Calculated properties

We ran PBEsol on Ni at the Σ3 (110) twist grain boundary in bcc Mo (1.19 solute atoms per nm²) (remark: the same calculation in r2SCAN missed its lab check) and found that its minimum segregation energy over all sites, relative to the most stable bulk Mo site (negative if bound) is -0.38 eV.